Computed values

[rev-vdW-DF2//r2SCAN+rVV10] α-cristobalite SiO2(101) with 4.9 single silanols per nm², etch step (*O)SiF3 + HBr(g) → *OH + SiBrF3(g) (HBr breaking the last Si-O back bond; once the site has reacted with 2 HF), 1.63 nm² cell (remark: r2SCAN+rVV10 missed its lab check on barriers; a higher saddle may lie on the way; the saddle covers only a later part of the step): E_act (adsorbed reactants → TS) = 1.30 eV
[ωB97M-V//r2SCAN+rVV10] InF3(01-12), ligand transfer F* + SiBr4 → Br* + SiFBr3, which hands Br to a top In atom (originally bonded to 6 F), 1.17 nm² cell (remark: r2SCAN+rVV10 missed its lab check on barriers): E(TS) − E(adsorbed state) = 0.28 eV, TS energy relative to separated reactants = -0.21 eV, reverse activation barrier relative to the adsorbed products = 1.11 eV
[HSE06-D3(BJ)//r2SCAN+rVV10] Si(111), with one H on each top Si atom, etch step Cl2(g) → Cl (on a further Si) + Cl (on a further Si), with the surface's Si-Si and Si-Si parted, and Si-H formed (the first reaction of Cl2 near the Si-Si back bond of (*Si)SiCl3; once the site has reacted with 2 HCl), 1.15 nm² cell (remark: r2SCAN+rVV10 missed its lab check on barriers; another bond may react more easily; its electronic state is in doubt): E(TS) − E(adsorbed state) = 1.06 eV, TS energy relative to separated reactants = 0.77 eV, barrier height for the reverse reaction = 1.58 eV, largest cumulative energy rise between any state and a later one on the reaction pathway = 1.06 eV
[RPBE//r2SCAN+rVV10] bare monoclinic ZrO2(001), etch step *Zr + *OH + HCl(g) → *Zr-Cl + H2O(g) (HCl turning OH into H2O; once the site has reacted with 1 HCl), 1.07 nm² cell (remark: not checked against measurements; a lower path may exist; the reference surface relaxed to a lower form; the surface is metastable, as it has a lower form): reaction barrier with an intermediate as the reference = 0.46 eV, barrier height relative to the separated reactants = 0.22 eV, reverse barrier height (from an intermediate state) = 0.39 eV